DFT results

isolated slab with 8 metal-atom layers built from bulk ferroelectric Pca21 HfO₂ in the (101) orientation, polar c axis, 1 O replaced by N on the positive surface and 1 by F on the negative surface per 36 Å² cell by r²SCAN+rVV10 (remark: not checked against measurements) → mean bond length of N bound to 4 cations (inside the film) 2.14 Å, mean Bader charge of N bound to 4 cations (inside the film) -1.65 e
isolated slab with 6 metal-atom layers built from bulk P42/nmc ZrO₂ in the (110) orientation, nitrogen incorporated at both surfaces, 1 × (2 N replacing 3 O) per side in each 26 Å² surface cell, axes of the 3.6 × 3.6 × 5.2 Å cell by r²SCAN+rVV10 (remark: not checked against measurements; it may have no barrier to the lower form; only metastable) → mean d(M–N_4c) on the higher-E_vac face 2.21 angstrom, ⟨q_Bader⟩ of N bound to 4 cations at the higher-E_vac surface -1.73 e, mean d(M–O_2c) on the higher-E_vac face 2.03 angstrom, ⟨q_Bader⟩ of O bound to 2 cations at the higher-E_vac surface -1.30 e
unsupported (111) nanosheet comprising 5 cationic layers of m-Hf₀.₅Zr₀.₅O₂ (P21/c), alternating Hf/Zr layers, 1 × (3 O → 2 N) substitution per face per 49 Å² cell by r²SCAN+rVV10 (remark: not checked against measurements) → mean d(M–N_4c) on the higher-E_vac face 2.11 angstrom, ⟨q_Bader⟩ of N bound to 4 cations at the higher-E_vac surface -1.66 e, mean d(M–O_2c) on the higher-E_vac face 2.04 angstrom, ⟨q_Bader⟩ of O bound to 2 cations at the higher-E_vac surface -1.32 e, mean d(M–O_3c) on the higher-E_vac face 2.17 angstrom, ⟨q_Bader⟩ of O bound to 3 cations at the higher-E_vac surface -1.34 e
isolated slab of 6 cation layers cut parallel to the (001) plane of β-Ga₂O₃ (space group C2/m), indexed on a 12.2 × 3.0 × 5.8 Å cell, 2×1 cell, with 1 × (3 O replaced by 2 N) on each face per 37 Å² cell by r²SCAN+rVV10 (remark: not checked against measurements) → mean bond length of N bound to 4 cations (inside the film) 1.91 Å, mean Bader charge of N bound to 4 cations (inside the film) -1.58 e